Computed values

With optB88-vdW//rev-vdW-DF2, we obtain for CH3C overlayer on Ir(100) (periodic surface cell of 1.19 square nanometres) an E_form per adsorbate (mean, 10.1 nm⁻², reference states CH4(g), H2(g)) of 1.32 eV.